DFT results

Within PBE0-1/3+SOC, BaPb3F8 [Pm-3m, cubic] is found to have a computed E_gap of 6.8 eV.
Within HSE, LiCuH [P4/mmm] (on the lattice of LiPdH) is found to have a near-Fermi-level density of states (DOS, window half-width ≈ 0.2 eV) of 0.200 states/eV per atom and a mean magnitude of the group velocity on the Fermi surface of 9.625 10⁵ m/s.
Within HSEsol, ScHfTi2C4 [P2/m, monoclinic] is found to have a near-Fermi-level density of states (DOS, window half-width ≈ 0.2 eV) of 0.244 states/eV per atom.
Within LAK, CaAuAl6 [P4/mmm, tetragonal] is found to have a ΔE_f of -0.3 eV per atom.
Fr2NbOF5 [I4mm, tetragonal] (-3% uniaxial strain along [100]) was studied in GGA-PBEsol (remark: without LO-TO splitting), where its highest Γ-point phonon frequency equals 868 1/cm.
Within HSE, hexagonal Y2O2S [P-3m1] is found to have a computed direct band gap of 4.409 eV.
Within GGA-PBEsol, BaPdBi2O6 [R3, rhombohedral] is found to have a computed direct band gap of 1.246 eV.
Within GGA-PBEsol, CsRbAuF6 [Cm, monoclinic] (+2% biaxial strain in the (010) plane) is found to have a computed E_gap of 0.0 eV.
Within WC, NaS [Immm] is found to have a computed E_gap of 1.0 eV.
AsSeBr [P3m1, trigonal] was studied in HLE16, where its computed direct band gap equals 1.442 eV.
Within LDA, Ba3SrTa2Se9 [P-3m1, trigonal] (remark: doubtful: it includes the strain energy of another functional's geometry) is found to have a ΔE_f of -1.3 eV per atom.
GeSi3O8 [C2/m, monoclinic] was studied in r²SCAN (remark: without LO-TO splitting), where its highest Γ-point phonon frequency equals 931 1/cm.
TiRuAl2 [Fm-3m, cubic] (on the lattice of TiAgAl2) was studied in r2SCAN+D3(BJ)-ATM, where its magnetic moment per atom equals 0.2 μB/atom.
Within PET-OMat-S+D3(BJ) (machine-learned potential), YAgSe2 [P-3m1, trigonal] is found to have an average volume per atom of 23 Å^3/atom.
Within SevenNet-0+D3(BJ) (machine-learned potential), Hf2SnS4Se2 [Cm, monoclinic] (remark: without LO-TO splitting) is found to have a highest Γ-point phonon frequency of 306 1/cm.
TiTaMo2 [Pmmm, orthorhombic] was studied in HSE (remark: without LO-TO splitting), where its highest Γ-point phonon frequency equals 291 1/cm.